Q: What does r2SCAN give for Ba2Ag2NiO2Se2 in I4/mmm?
A: The hole eff. mass (ab plane) is 0.63 m_0 and the m_h* (∥ c) is 2.3 m_0.

Q: What does r2SCAN+rVV10 give for tetragonal neptunium chloride (NpCl₄) in I4₁/amd, #141?
A: The hole eff. mass (ab plane) is 8.4 m_0 and the m_h* (∥ c) is 7.3 m_0.

Q: What does r2SCAN give for rhombohedral thallium plutonium tantalum oxide (Tl₂PuTa₃O₁₂) in R3̄m, #166?
A: The hole eff. mass (ab plane) is 3.6 m_0 and the m_h* (∥ c) is 1.4 m_0.

Task: estimate the r2SCAN+rVV10 result for CaAgPaS4 in Imma.
Answer: hole effective mass along b 2.5 m_0, hole effective mass along [100] 3.2 m_0 and m_h* (∥ c) 3.6 m_0

Q: What does r2SCAN+rVV10 give for C2H4CdIN5 in P21/c?
A: The effective mass of holes at an angle of 12° to [101] is 2.5 m_0, the effective mass of holes at an angle of 13° to [101̄] is 8.4 m_0 and the hole effective mass along b is 15 m_0.

Q: What does r2SCAN+rVV10 give for monoclinic barium lanthanum indium selenide (Ba₂LaInSe₄) in P2/m, #10?
A: The m_h* (2° from c*) is 0.28 m_0, the hole effective mass along b is 0.41 m_0 and the m_h at 2° to [100] is 0.73 m_0.

Q: What does r2SCAN+rVV10 give for Bi2TeSeCl2 in P3m1?
A: The hole eff. mass (ab plane) is 1.1 m_0 and the m_h* (∥ c) is 1.2 m_0.

Task: estimate the r2SCAN+rVV10 result for trigonal thallium promethium magnesium bromide (TlPmMgBr₆) in P3̄1c, #163.
Answer: hole eff. mass (ab plane) 0.95 m_0 and m_h* (∥ c) 0.71 m_0